HSEsol predicts that ZrPtIn (P-62m) has a calculated energy band gap of 0.0 eV. vdW-DF3-opt2 gives CsNaMgSe2 (I-4m2) a calculated energy band gap of 2.2 eV. HSE gives SrCa2SiCl2 (Immm) (same cell size and shape as SrPb2SiCl2) a calculated energy band gap of 0.3 eV. OFR2 predicts that In4AlP4Sb (Imm2) has a calculated energy band gap of 0.4 eV. GFN1-xTB (tight binding) predicts that B2PAs (I-42d) (+1.6% (100) biaxial strain) has a calculated energy band gap of 1.4 eV. BLYP gives Rb2PdF5 (P4/mmm) (-2.4% (100) biaxial strain) a calculated energy band gap of 0.0 eV. r²SCAN predicts that MgPb2HgTe4 (P2/m) has a calculated energy band gap of 0.0 eV. N12-SX predicts that NaRa2O6Br (Fm-3m) has a calculated energy band gap of 2.9 eV. TASK predicts that Cd2Zn3Se4Te (Imm2) has a calculated energy band gap of 1.9 eV. r²SCAN predicts that MgMoN2 (P63/mmc) (at 6 GPa) has a calculated energy band gap of 0.9 eV. HSE12s+SOC predicts that AlZn (Cm) (same cell size and shape as AlCu) has a calculated energy band gap of 0.0 eV. HSE predicts that Pd2AlSn3 (Pn-3m) has a calculated energy band gap of 0.0 eV. DFT-LDA gives MoSnO4 (P213) a calculated energy band gap of 3.0 eV. HSE gives Tl3H2F (I4/mmm) (remark: doubtful: it relaxed to a cell whose proportions differ from the given one's by over 8%) a calculated energy band gap of 0.8 eV. HSE06+D3 gives orthorhombic silicon(IV) sulfide (Ibam) a calculated energy band gap of 4.1 eV. M08-SO gives scandium orthotantalate (ScTaO4) (C2/c) (-3.6% (001) biaxial strain) a calculated energy band gap of 8.6 eV. WC predicts that ScMnNi4 (F-43m) has a calculated energy band gap of 0.0 eV. HSE gives Mg2SnSiN4 (I-42m) a calculated energy band gap of 2.7 eV. r²SCAN50 predicts that HfSn3O8 (Pm) (same cell size and shape as HfTi3O8) has a calculated energy band gap of 7.1 eV. r²SCAN+D3(BJ)-ATM gives Ti3Cu4 (I4/mmm) (ε_biax = +2% in the (001) plane, all other strains zero) a calculated energy band gap of 0.0 eV. HSE predicts that W2STeSe2 (Cm) has a calculated energy band gap of 1.1 eV. DD-PBE0 predicts that CsKPdBr4 (I-4m2) has a calculated energy band gap of 4.6 eV. HSE gives SnHfO3 (R3m) a calculated energy band gap of 3.8 eV. GW (G0W0@HSE06) gives ZnHfN2 (I-42d) (+2.4% (001) biaxial strain) a calculated energy band gap of 3.4 eV. r²SCAN gives Hf3ZrSe8 (P-3m1) (at 2 GPa) a calculated energy band gap of 0.4 eV. TASK predicts that InGa2Al3As6 (P3m1) has a calculated energy band gap of 1.5 eV. HSE predicts that Mo3Sb (Pm-3n) has a calculated energy band gap of 0.0 eV. GGA-PBEsol gives Y3AsTe2 (P-3m1) (+1.5% biaxial strain in the (0001) plane) a calculated energy band gap of 0.0 eV. Experimentally, SnSe (B29, Pnma) has a band gap of 0.88 eV. rMS-RPBEl gives tin(II) selenide (SnSe) (P3m1) a calculated energy band gap of 0.0 eV. SCAN+rVV10 predicts that Ba2Ir2AgRhB4 (C222) has a calculated energy band gap of 0.0 eV. WC gives La3YPd4O10 (Pm) a calculated energy band gap of 1.2 eV. GGA-PBEsol predicts that LaTeF (P4/nmm) has a calculated energy band gap of 0.4 eV.